Calculated properties

non-crystalline Si₀.₆₇Al₀.₃₃O₀.₇₃N₀.₇₃
functional: r²SCAN with HSE06's shift
remark: a learned potential made the glass
calculated Tauc gap: 5.15 eV
refractive index at 633 nm: 1.816

amorphous Si38Mg37Al25 oxide
functional: r²SCAN with HSE06's shift
remark: a learned potential made the glass
calculated Tauc gap: 5.82 eV
refractive index at 633 nm: 1.592

non-crystalline Al₂O₃–B₂O₃ (69 mol% Al₂O₃, 31 mol% B₂O₃)
functional: r²SCAN with HSE06's shift
remark: a learned potential made the glass
calculated Tauc gap: 6.30 eV
refractive index at 633 nm: 1.619

amorphous Sb23Ge15Se62
functional: r²SCAN with HSE06's shift
remark: a learned potential made the glass; this method failed a lab check: Tauc gap, between like materials
calculated Tauc gap: 1.52 eV

amorphous Si60Al40 oxynitride with 5% N
functional: r²SCAN with HSE06's shift
remark: a learned potential made the glass
calculated Tauc gap: 6.18 eV
refractive index at 633 nm: 1.562

amorphous Ta66Ti19Zr15 oxide
functional: r²SCAN with HSE06's shift
remark: a learned potential made the glass
calculated Tauc gap: 4.51 eV
refractive index at 633 nm: 2.145

non-crystalline Ge₂₆Te₄₅S₂₉ (at.%)
functional: r²SCAN with HSE06's shift
remark: a learned potential made the glass; this method failed a lab check: Tauc gap, between like materials
calculated Tauc gap: 0.795 eV

non-crystalline As₁₇Sb₅₀Se₃₃ (at.%)
functional: r²SCAN with HSE06's shift
remark: a learned potential made the glass; this method failed a lab check: Tauc gap, between like materials
calculated Tauc gap: 0.579 eV